{"formula": "TaTi2Ru3", "sg": "P4/mmm", "xc": "PET-OMAD-S (machine-learned potential)", "incompressibility [GPa]": 219}
{"formula": "InZn2Sb2", "sg": "P-3m1", "xc": "HSE", "incompressibility [GPa]": 44}
{"formula": "ZnWNbTa", "sg": "I4/mmm", "xc": "GGA-PBEsol", "incompressibility [GPa]": 205}
{"formula": "SiGeC2", "sg": "P-4m2", "xc": "PET-OMAD-S (machine-learned potential)", "incompressibility [GPa]": 195}
{"formula": "Cu2CoLa", "sg": "R3m", "xc": "GGA-PBEsol", "incompressibility [GPa]": 86}
{"formula": "AuTaHf2", "sg": "P4/mmm", "xc": "GGA-PBEsol", "incompressibility [GPa]": 153}
{"formula": "PbSnAu2Cu2O4", "sg": "C2", "xc": "GGA-PBEsol", "incompressibility [GPa]": 68}
{"formula": "InSc2Y2N5", "sg": "Immm", "xc": "GGA-PBEsol", "incompressibility [GPa]": 184}
{"formula": "Al2V6NbTa3", "sg": "R3m", "xc": "GGA-PBEsol", "incompressibility [GPa]": 192}
{"formula": "Rb2PdH6", "sg": "Fm-3m", "xc": "GGA-PBEsol", "incompressibility [GPa]": 15}
{"formula": "thionyl chloride", "sg": "P2_1/m", "xc": "HSE06+D3(BJ)", "incompressibility [GPa]": 7}
{"formula": "Pb4CdSnSe6", "sg": "P-3m1", "xc": "GGA-PBEsol", "incompressibility [GPa]": 57}
{"formula": "LaBa2S3", "sg": "P-3m1", "xc": "HSE", "incompressibility [GPa]": 56}
{"formula": "GaAg2YS4", "sg": "I-4", "xc": "HSE12s", "incompressibility [GPa]": 56}
{"formula": "lanthanum lutetium oxide", "sg": "P-6m2", "xc": "SOGGA", "incompressibility [GPa]": 111}
{"formula": "B3AlP2Sb2", "sg": "P3m1", "xc": "HISS", "incompressibility [GPa]": 118}